Computed values

interstitial C near the interface of nitrided SiO2 on the polar faces of 4H-SiC, 1.8 Å into the amorphous SiO2 from interface 1, the Si face, (0001), of 4H-SiC against nitrided SiO2, bonded to 1 C + 1 H at charge +2, bonded to 1 C + 2 Si at charge -2 / TASK (remark: one site in one model; the defect moves or rebonds away from this site; the same calculation in HSE06 missed its lab check) / effective electron correlation energy, U_eff, of the defect in charge state 0: 3.12 eV